{"formula": "BaPtSb", "sg": "I41md", "xc": "r²SCAN", "magnetic moment per atom [μB/atom]": 0.00}
{"formula": "cubic rubidium molybdenum oxide (Rb₆Mo₂O₉)", "sg": "#225", "xc": "r²SCAN", "ΔE_f [eV/atom]": -2.06}
{"formula": "rhombohedral rubidium scandium telluride (RbScTe₂)", "sg": "#166", "xc": "r²SCANh", "computed energy band gap [eV]": 1.63}
{"formula": "orthorhombic NH₄GeCl₃", "sg": "#33", "xc": "HSE06", "computed smallest direct band-gap energy E_g,dir [eV]": 3.90}